Computed values

Q: What does r²SCANh give for anti-La2O3-type magnesium nitride?
A: The average volume per atom is 11.3 Å³/atom.

Task: estimate the HSE06 result for LiMgPS4 [I-4].
Answer: calculated electronic band gap 3.82 eV

Q: What does PBE give for Na12Zn4As3 [R3m]?
A: The average volume per atom is 24.0 Å³/atom.

Q: What does HSE06 give for Cs2Hg2I5Br [C2]?
A: The calculated minimum direct band gap is 3.01 eV.